crystal & space group & functional & specific heat c$_{v}$ at 298 K [J/g·K] \\
\hline
NZP-type KHf$_{2}$(PO$_{4}$)$_{3}$ & - & r²SCAN & 0.441 \\
NiSn(BO3)2 & R-3 & r2SCAN+U & 0.520 \\
Bi$_{2}$TeSe$_{2}$ & R3m & r2SCAN+rVV10 & 0.174 \\
V$_{3}$O$_{7}$ (trivanadium heptoxide) & Pmmn & r2SCAN+U+rVV10 & 0.665 \\
La(CN$_{2}$)F & Cmcm & r²SCAN & 0.459 \\
cubic antiperovskite Mg$_{3}$SbN & - & r²SCAN & 0.516 \\
AgMg2F5 & Cmcm & r²SCAN & 0.669 \\
Ba2GeSe2S2 & P21/m & r2SCAN+rVV10 & 0.288 \\